compound	symmetry	system	theory	remark	result	measured
BaMnFeP2	-	(100) film, about 8 Å thick	vdW-DF2	-	electronic density of states near the Fermi level (within about 0.2 eV) 0.692 states/eV per atom; electron spin polarization in an energy window around EF -49.67 %; maximum site-projected spin moment 2.710 μ_B	-
Pt5Ag4	I4/mmm	-	SG4	-	electronic density of states near the Fermi level (within about 0.2 eV) 0.667 states/eV per atom	-
Ru2AlP(100) surface	Cmcm, No. 63	7.7 Å film	SOGGA	doubtful	electronic density of states near the Fermi level (within about 0.2 eV) 0.464 states/eV per atom	-
Ag2BrCl3	Pm	sheet, 2 layers	rVV10	-	electronic density of states near the Fermi level (within about 0.2 eV) 0.746 states/eV per atom	-
TiRuPtAl(110) surface	P4mm, No. 99	4.4 Å film	hybrid DFT (HSE06)	-	electronic density of states near the Fermi level (within about 0.2 eV) 0.485 states/eV per atom	-
Pd8Si2P(110) surface	C2/m, No. 12	7.7 Å film	HSEsol	-	electronic density of states near the Fermi level (within about 0.2 eV) 0.267 states/eV per atom	-
Hf5Se4(110) surface	I4/m, No. 87	21.9 Å film	HSE12	-	electronic density of states near the Fermi level (within about 0.2 eV) 0.324 states/eV per atom	-
FePt3	I4/mmm, No. 139	-	DFT (r2SCAN)	-	electronic density of states near the Fermi level (within about 0.2 eV) 0.833 states/eV per atom; average electron speed at the Fermi level 3.243 10⁵ m/s; electron spin polarization in an energy window around EF -20.74 %; maximum site-projected spin moment 3.434 μ_B	FePt3 (Cu3Au type, Pm-3m): ordered moment 3.3 μB (for Fe, atomically ordered, neutron diffraction)
Sc6MnAs2	-	(10-10)-oriented slab, about 12 Å thick (on the ordered crystal's own axes), with Ti for the outermost Sc	DFT (PBEsol)	-	electronic density of states near the Fermi level (within about 0.2 eV) 1.013 states/eV per atom; electron spin polarization in an energy window around EF 10.39 %; maximum site-projected spin moment 0.631 μ_B	-
ZrAgAl	-	(001)-oriented slab, about 11 Å thick (on the ordered crystal's own axes), with Hg for the outermost Ag	DFT (PBEsol)	-	electronic density of states near the Fermi level (within about 0.2 eV) 0.575 states/eV per atom	-
Sc2Ni2In	P4/mbm	-	DFT (PBEsol)	doubtful	electronic density of states near the Fermi level (within about 0.2 eV) 0.757 states/eV per atom	-
MnFeAl2(100) surface	I-4m2, No. 119	5.4 Å film	DFT (PBEsol)	-	electronic density of states near the Fermi level (within about 0.2 eV) 0.676 states/eV per atom; electron spin polarization in an energy window around EF -21.52 %; maximum site-projected spin moment 3.386 μ_B	-
Ti3Nb3GeSi2	-	(10-10) film, about 12 Å thick (on the ordered crystal's own axes), with Pb for the outermost Si	hybrid DFT (HSE06)	-	electronic density of states near the Fermi level (within about 0.2 eV) 0.409 states/eV per atom	-
Pd6Ge2S(10-10) surface	P-62m, No. 189	12.0 Å film	DFT (r2SCAN)	-	electronic density of states near the Fermi level (within about 0.2 eV) 0.414 states/eV per atom	-
ScNbB3	Cmcm, No. 63	-	r²SCAN+D3(BJ)	-	electronic density of states near the Fermi level (within about 0.2 eV) 0.279 states/eV per atom	-
HfZrMoZn	F-43m, No. 216	-	DFT (r2SCAN)	-	electronic density of states near the Fermi level (within about 0.2 eV) 0.829 states/eV per atom; average electron speed at the Fermi level 3.729 10⁵ m/s	-
MnAu2Ag6	C2/m, No. 12	-	EV93	-	electronic density of states near the Fermi level (within about 0.2 eV) 0.332 states/eV per atom; electron spin polarization in an energy window around EF -19.53 %; maximum site-projected spin moment 4.029 μ_B	-
RhPd3As8(0001) surface	R-3, No. 148	10.4 Å film	hybrid DFT (HSE06)	doubtful: the cells may differ in a second way, such as a distortion that only some of them made, so their differences needn't come from the stated change	electronic density of states near the Fermi level (within about 0.2 eV) 0.349 states/eV per atom	-
RhCo2Ni2Al5	P4/mmm	(110) surface, 8.1 Å film	mBEEF	-	electronic density of states near the Fermi level (within about 0.2 eV) 0.387 states/eV per atom; electron spin polarization in an energy window around EF 17.41 %; maximum site-projected spin moment 1.178 μ_B	-
Hf2NbGa(110) surface	P4/mmm, No. 123	7.3 Å film	DFT (PBEsol)	-	electronic density of states near the Fermi level (within about 0.2 eV) 1.051 states/eV per atom	-
Ru2Co3	-	(001)-oriented slab, about 13 Å thick ({110} on the underlying cubic axes), with Cu for the outermost Ru	vdW-DF-C09	-	electronic density of states near the Fermi level (within about 0.2 eV) 1.268 states/eV per atom; electron spin polarization in an energy window around EF -45.42 %; maximum site-projected spin moment 1.622 μ_B	-
Ta2WCo9	-	(0001)-oriented slab, about 12 Å thick ({111} on the underlying cubic axes)	hybrid DFT (HSE06)	-	electronic density of states near the Fermi level (within about 0.2 eV) 0.470 states/eV per atom	-
PdNi2Au3Sn6(10-10) surface	P-3m1, No. 164	10.7 Å film	DFT (PBEsol)	-	electronic density of states near the Fermi level (within about 0.2 eV) 0.509 states/eV per atom	-
Au3AgSn3(0001) surface	R-3, No. 148	11.5 Å film	DFT-LDA	doubtful	electronic density of states near the Fermi level (within about 0.2 eV) 0.342 states/eV per atom	-